Calculated properties

crystal; case; method; remark; result
gaseous TiCl4; partial pressure 10 Pa in 100 Pa of N2; unimolecular rate theory on CCSD(T)//PBE0-D3(BJ); the same calculation in ωB97M-V missed its lab check on main-group rates; "log10 of the upper limit to the total single-step unimolecular decomposition rate in s⁻¹ at 100 °C -35.1; log10 of the upper limit to the total single-step unimolecular decomposition rate in s⁻¹ at 200 °C -24.4; log10 of the upper limit to the total single-step unimolecular decomposition rate in s⁻¹ at 300 °C -17.6; log10 of the upper limit to the total single-step unimolecular decomposition rate in s⁻¹ at 400 °C -13.0"
gaseous IrO3; partial pressure 10 Pa in 100 Pa of N2; unimolecular rate theory on r²SCAN-D4//PBE0-D3(BJ); the same calculation in ωB97M-V missed its lab check on main-group rates; "log10 of the upper limit to the total single-step unimolecular decomposition rate in s⁻¹ at 100 °C -52.8; log10 of the upper limit to the total single-step unimolecular decomposition rate in s⁻¹ at 200 °C -38.9; log10 of the upper limit to the total single-step unimolecular decomposition rate in s⁻¹ at 300 °C -30.0; log10 of the upper limit to the total single-step unimolecular decomposition rate in s⁻¹ at 400 °C -23.7"
gaseous Mo(C6H6)2; 10 Pa in 100 Pa of N2; unimolecular rate theory on PBE0-D3(BJ); the same calculation in ωB97M-V missed its lab check on main-group rates; "log10 of the upper limit to the total single-step unimolecular decomposition rate in s⁻¹ at 100 °C -28.5; log10 of the upper limit to the total single-step unimolecular decomposition rate in s⁻¹ at 200 °C -18.5; log10 of the upper limit to the total single-step unimolecular decomposition rate in s⁻¹ at 300 °C -12.0; log10 of the upper limit to the total single-step unimolecular decomposition rate in s⁻¹ at 400 °C -7.5; temperature at which the upper bound on the total single-step unimolecular decomposition rate constant reaches 0.01 s⁻¹ 580 °C"
gaseous Rh(EtCp)(cod); 10 Pa in 100 Pa of N2, cod: 1,5-cyclooctadiene; unimolecular rate theory on ωB97M(2)//PBE0-D3(BJ); "the same calculation in ωB97M-V missed its lab check on main-group rates; faster routes may be missing; the fastest channel needs a change of spin, so may be far slower"; "log10 of the upper limit to the total single-step unimolecular decomposition rate in s⁻¹ at 100 °C -28.0; log10 of the upper limit to the total single-step unimolecular decomposition rate in s⁻¹ at 200 °C -18.1; log10 of the upper limit to the total single-step unimolecular decomposition rate in s⁻¹ at 300 °C -11.7; log10 of the upper limit to the total single-step unimolecular decomposition rate in s⁻¹ at 400 °C -7.0; temperature at which the upper bound on the total single-step unimolecular decomposition rate constant reaches 0.01 s⁻¹ 555 °C"
gaseous Al(hfac)Cl2; 10 Pa in 100 Pa of N2, hfac: hexafluoroacetylacetonate; unimolecular rate theory on CCSD(T)//PBE0-D3(BJ); "the same calculation in ωB97M-V missed its lab check on main-group rates; faster routes may be missing"; "log10 of the upper limit to the total single-step unimolecular decomposition rate in s⁻¹ at 100 °C -34.9; log10 of the upper limit to the total single-step unimolecular decomposition rate in s⁻¹ at 200 °C -23.2; log10 of the upper limit to the total single-step unimolecular decomposition rate in s⁻¹ at 300 °C -15.6; log10 of the upper limit to the total single-step unimolecular decomposition rate in s⁻¹ at 400 °C -10.2; temperature at which the upper bound on the total single-step unimolecular decomposition rate constant reaches 0.01 s⁻¹ 650 °C"
gaseous Co(CO)4; 10 Pa in 100 Pa of N2; unimolecular rate theory on CCSD(T)//PBE0-D3(BJ); the same calculation in ωB97M-V missed its lab check on main-group rates; "log10 of the upper limit to the total single-step unimolecular decomposition rate in s⁻¹ at 100 °C 6.0; log10 of the upper limit to the total single-step unimolecular decomposition rate in s⁻¹ at 200 °C 4.8; log10 of the upper limit to the total single-step unimolecular decomposition rate in s⁻¹ at 300 °C 3.4; log10 of the upper limit to the total single-step unimolecular decomposition rate in s⁻¹ at 400 °C 4.5"
gaseous CH3N(CH3)CHCH2; 10 Pa in 100 Pa of N2; unimolecular rate theory on CCSD(T)//PBE0-D3(BJ); "the same calculation in ωB97M-V missed its lab check on main-group rates; faster routes may be missing"; "log10 of the upper limit to the total single-step unimolecular decomposition rate in s⁻¹ at 100 °C -21.2; log10 of the upper limit to the total single-step unimolecular decomposition rate in s⁻¹ at 200 °C -12.8; log10 of the upper limit to the total single-step unimolecular decomposition rate in s⁻¹ at 300 °C -7.3; log10 of the upper limit to the total single-step unimolecular decomposition rate in s⁻¹ at 400 °C -3.4; temperature at which the upper bound on the total single-step unimolecular decomposition rate constant reaches 0.01 s⁻¹ 445 °C"
gaseous CH3CH(CH3)CH(CH3)CH3; partial pressure 10 Pa in 100 Pa of N2; unimolecular rate theory on PBE0-D3(BJ); "the same calculation in ωB97M-V missed its lab check on main-group rates; faster routes may be missing"; "log10 of the upper limit to the total single-step unimolecular decomposition rate in s⁻¹ at 100 °C -24.7; log10 of the upper limit to the total single-step unimolecular decomposition rate in s⁻¹ at 200 °C -15.1; log10 of the upper limit to the total single-step unimolecular decomposition rate in s⁻¹ at 300 °C -8.8; log10 of the upper limit to the total single-step unimolecular decomposition rate in s⁻¹ at 400 °C -4.4; temperature at which the upper bound on the total single-step unimolecular decomposition rate constant reaches 0.01 s⁻¹ 475 °C"
gaseous WOI; partial pressure 10 Pa in 100 Pa of N2; unimolecular rate theory on r²SCAN-D4//PBE0-D3(BJ); "the same calculation in ωB97M-V missed its lab check on main-group rates; spin-orbit coupling is treated only roughly; a ground state's spin is unsure"; "log10 of the upper limit to the total single-step unimolecular decomposition rate in s⁻¹ at 100 °C -38.3; log10 of the upper limit to the total single-step unimolecular decomposition rate in s⁻¹ at 200 °C -28.2; log10 of the upper limit to the total single-step unimolecular decomposition rate in s⁻¹ at 300 °C -21.7; log10 of the upper limit to the total single-step unimolecular decomposition rate in s⁻¹ at 400 °C -17.1"
gaseous Al(iPr-amd)Cl2; 10 Pa in 100 Pa of N2, iPr-amd: N,N'-diisopropylacetamidinate; unimolecular rate theory on CCSD(T)//PBE0-D3(BJ); the same calculation in ωB97M-V missed its lab check on main-group rates; "log10 of the upper limit to the total single-step unimolecular decomposition rate in s⁻¹ at 100 °C -22.4; log10 of the upper limit to the total single-step unimolecular decomposition rate in s⁻¹ at 200 °C -13.8; log10 of the upper limit to the total single-step unimolecular decomposition rate in s⁻¹ at 300 °C -7.8; log10 of the upper limit to the total single-step unimolecular decomposition rate in s⁻¹ at 400 °C -3.6; temperature at which the upper bound on the total single-step unimolecular decomposition rate constant reaches 0.01 s⁻¹ 450 °C"
gaseous CH3; partial pressure 10 Pa in 100 Pa of N2; unimolecular rate theory on PBE0-D3(BJ); the same calculation in ωB97M-V missed its lab check on main-group rates; "log10 of the upper limit to the total single-step unimolecular decomposition rate in s⁻¹ at 100 °C -51.6; log10 of the upper limit to the total single-step unimolecular decomposition rate in s⁻¹ at 200 °C -38.4; log10 of the upper limit to the total single-step unimolecular decomposition rate in s⁻¹ at 300 °C -29.8; log10 of the upper limit to the total single-step unimolecular decomposition rate in s⁻¹ at 400 °C -23.7"
gaseous CH2ICHO; partial pressure 10 Pa in 100 Pa of N2; unimolecular rate theory on PBE0-D3(BJ); "the same calculation in ωB97M-V missed its lab check on main-group rates; faster routes may be missing"; "log10 of the upper limit to the total single-step unimolecular decomposition rate in s⁻¹ at 100 °C -12.0; log10 of the upper limit to the total single-step unimolecular decomposition rate in s⁻¹ at 200 °C -6.6; log10 of the upper limit to the total single-step unimolecular decomposition rate in s⁻¹ at 300 °C -3.2; log10 of the upper limit to the total single-step unimolecular decomposition rate in s⁻¹ at 400 °C -0.9; temperature at which the upper bound on the total single-step unimolecular decomposition rate constant reaches 0.01 s⁻¹ 350 °C"